Computed values

| crystal | symmetry | system | theory | result |
|---|---|---|---|---|
| Ag2CdGeSe3Te | Cm, No. 8 | - | MACE-MPA-0 (machine-learned potential) | enthalpy of formation -0.29 eV/atom |
| La3Mg4Lu | P4/mmm, No. 123 | (001) plane strained biaxially by +0.75% | HSE | density of states N(E) averaged over approximately E_F ± 0.2 eV 0.952 states/eV per atom; energy difference ΔE with respect to the unstrained lattice 0.518 meV/atom; average of the two in-plane principal stresses (tension taken as positive) 0.328 GPa |